the gas-phase dissociation C2F5I⁺ → CF2ICF2 + F⁺, parent molecule: pentafluoroiodoethane by ωB97M-V//ωB97X-D3(BJ) (remark: not checked against measurements) => dissociation energy D_0 12.57 eV
a-HfO2 functionalized with OH at 6.7 groups/nm², C atom (in C5H9O2; bonded to 4 C) of reacted tBuCOOH (split into C5H9O2 (on Hf) and H (on O)), coverage 0.84 per nm² by HSE06 ΔSCF on r2SCAN+rVV10 geometries (remark: its lab check passed, but had no case like this; one small patch, and a learned potential made the glass; other products may be lower) => C 1s binding energy (referenced to the vacuum level of the adsorbate-free surface, calibrated to one measured line) 290.36 eV
loss of one H atom from adsorbed CH3 to the Mo(321) surface, leaving CH2* and H* by r2SCAN+rVV10//rev-vdW-DF2 (remark: not checked against measurements) => reaction energy relative to isolated adsorbed species, without coadsorbate interactions -0.16 eV
fluorosilicate glass (SiOF) with 7 atomic percent fluorine (model composition Si36F8O68), reaction Si-F + H2 → Si-H + HF of one molecule with one Si-F bond, at one 1.59 Å bond picked for a low transition state, with the attacked Si bonded to F at 1.59, O at 1.61, O at 1.61 and O at 1.61 Å, and the leaving F to 1 Si, with the molecule beside it, before it reacts by r2SCAN+rVV10 (remark: the glass is a bond-switching model) => net Bader charge of the silicon atom under attack 3.27 e, Bader charge on the leaving F atom -0.85 e, Bader effective charge of the attacking H atom from the molecule 0.00 e, partial charge (Bader) on the transferred H 0.00 e
N(CH3)2 transfer from adsorbed AlH(N(CH3)2) to the Al-terminated Al3Ti(110) surface (leaving adsorbed AlH) by RPBE//rev-vdW-DF2 => Ea from the adsorbed reactant 0.78 eV
4H-silicon carbide, Ta_{C} defect, 4H polytype, quasi-cubic (k) C site, charge +1, Ta relaxed off the site, no free-carrier scattering, 1e20 defects/cm³, 300 K, relaxation-time approximation by PBEsol (partly with r2SCAN force constants) + T-matrix and Boltzmann transport (remark: the same calculation in r2SCAN missed its lab check on dopants that give free carriers; the defect's scattering is probably a little low; from a small supercell, whose images affect the defect strongly) => phonon frequency at 50% thermal conductivity accumulation 2.3 THz, phonon mean free path at 50% cumulative thermal conductivity 310 nm
the gas-phase dissociative electron attachment e⁻ + RuF2(OH) → RuF(OH) + F⁻ by PBE0-D3(BJ)//ωB97X-D3(BJ) (remark: not checked against measurements) => 0 K thermochemical threshold energy 0.28 eV
SiH2Cl2* on the Ni-terminated δ-Ni2Si(100) surface (axes b < a < c) by optB88-vdW//rev-vdW-DF2 (remark: the same calculation in rev-vdW-DF2 missed its lab check on binding energies) => adsorption free energy in the harmonic approximation at 200 °C and 10 Pa -0.49 eV, adsorption free energy in the harmonic approximation at 300 °C and 10 Pa -0.24 eV, adsorption free energy in the harmonic approximation at 400 °C and 10 Pa 0.01 eV
β-Ga2O3:Zr (C2/m, [Zr] = 9.5×10²⁰ cm⁻³, on 2.5% of Ga sites), periodic array of neutral dopants, site beside 6 O, at the undoped r2SCAN lattice, no spin-orbit coupling by r2SCAN meta-GGA (remark: not checked against measurements) => free-electron count per dopant 1
(41-52) twin-matrix interface in HCP ruthenium by r2SCAN meta-GGA (remark: this method missed its lab check) => interfacial energy of the grain boundary 2.119 J m⁻², interface excess volume per area 0.35 angstrom
CpH on the Al/Co-terminated CoAl(110) surface by detailed balance with unit sticking on RPBE//rev-vdW-DF2 (remark: the same calculation in rev-vdW-DF2 missed its lab check on binding energies) => log10 of the desorption rate constant in s⁻¹ at 200 °C 11.3, log10 of the desorption rate constant in s⁻¹ at 300 °C 12.5, log10 of the desorption rate constant in s⁻¹ at 400 °C 13.3
β-silicon nitride, Al interstitial migration, path: the lowest for long-range travel along one line, charge +3 by HSE06 hybrid DFT (remark: not checked against measurements) => lowest eigenvalue of the saddle-point elastic dipole tensor relative to the orientation-averaged ground state (positive for lattice expansion) -0.7 eV, intermediate principal value of the saddle-point elastic dipole tensor relative to the orientation-averaged ground state (positive = expansive) 2.2 eV, ΔP_max, largest principal elastic dipole of the transition state after subtracting the orientation-averaged ground-state dipole (positive for dilatation of the crystal) 2.2 eV